DFT results

* La$_{3}$ScO (Pm$\bar{3}$m), point defect Va$_\text{La}^{0}$, 35-atom supercell, elemental reference states: DFT (PBEsol) energy of formation 2.4 eV
* Ti$_{2}$RuSi$_{2}$(100) (P4/mbm), 9.2 Å thick film: N12 electronic DOS in a window of about ±0.2 eV centered on the Fermi energy 0.732 states/eV per atom
* Al$_{8}$As$_{3}$Sb$_{5}$ (Pm), point defect Va$_\text{Al}^{0}$ (site 4 of 6), 64 atoms/cell: DD-RSH-CAM calculated largest energy gap near the Fermi level 0.752 eV, net spin magnetic moment per cell 1 μ_B, highest spin moment of any atom 0.211 μ_B
* Ca$_{3}$Ta$_{3}$WN$_{8}$ (R$\bar{3}$m), point defect Cl$_\text{N}$ (6-fold site), 1 of 16 replaced: HSE06 hybrid DFT substitution energy E$_{sub}$ 3.5 eV